AuSnSb2 in Cmmm by DFT-PBEsol => volume 25.2 Å^3/atom
Sc2V2O7 in C2/m by SOGGA => maximum local spin moment 0.959 μB
SrSnSe2 in Cm by DFT (r2SCAN) => volume 30.1 Å^3/atom
MgCd4Se3Te2 in R3m by PET-MAD-S 1.6 (machine-learned potential) => isotropic shear modulus μ (Hill approximation) 15.36 GPa, polycrystalline Young's modulus (Hill) 41.15 GPa, C11 66.82 GPa, C12 31.75 GPa, C13 28.59 GPa, C33 72.94 GPa